Simulation summary

1. β-N4Si3, pressure: 6 GPa: PBEsol hole mass (harmonic mean over directions) 0.991 m_e
2. hexagonal AlGaIn2O6 [P-6m2, no. 187]: PBE+D3 hole mass (harmonic mean over directions) 1.841 m_e
3. trigonal O3Sb2 [P-3m1, no. 164]: PBE hole mass (harmonic mean over directions) 0.869 m_e
4. β-quartz GeO2 [P6222]: PBE (remark: doubtful) hole mass (harmonic mean over directions) 3.556 m_e
5. hexagonal Hf3N8Si3 [P-6, no. 174]: r2SCAN hole mass (harmonic mean over directions) 2.233 m_e
6. rhombohedral Cl9In5 [R-3c, no. 167], biaxially strained by -1.2% in the (0001) plane: LAK (remark: doubtful) hole mass (harmonic mean over directions) 2.055 m_e
7. monoclinic ordered Sc0.25Al0.75N [Cm, no. 8], biaxially strained by +2% in the (100) plane: r2SCAN hole mass (harmonic mean over directions) 2.259 m_e, energy relative to the unstrained cell 8.966 meV/atom, mean in-plane stress, positive in tension 6.256 GPa
8. cubic Br3CdCs [Pm-3m, no. 221], keeping the CsPbBr3 lattice: GLLB-SC (remark: doubtful) hole mass (harmonic mean over directions) 1.904 m_e